Computed values

Compound, Case, Theory, Remark, Initial-state In 1s core-level shift (CLS) from the mean In binding energy in the defect-free film [eV], Defect-induced initial-state shift in the In 1s binding energy of the same atom [eV]
amorphous In-Ga-Zn oxide (In:Ga:Zn = 2:1:2), "In atom (bonded to 5 O; to 6 O without the defect; 2.61 Å from the defect) at an O vacancy (charge +2; the missing O was bonded to 2 In, 1 Ga and 1 Zn; nearest metals Ga at 1.6 Å, Zn at 2.1 Å, In at 2.6 Å, In at 2.8 Å and Zn at 3.4 Å)", r²SCAN, "not checked against measurements; a learned potential made the glass; without the cell's charged background, about 0.2 eV higher per unit of positive charge; with the core hole its sign may differ", 0.34, 0.28